In2AlAs3 [I-4m2], Se substituting for As (next to 2 Al and 2 In), 1 in 15 by r2SCAN -> lattice constant a 4.227 Å, lattice constant c 17.98 Å, mean distance from the doped site to its 4 nearest neighbours 2.671 Å, change in volume per atom 1.236 %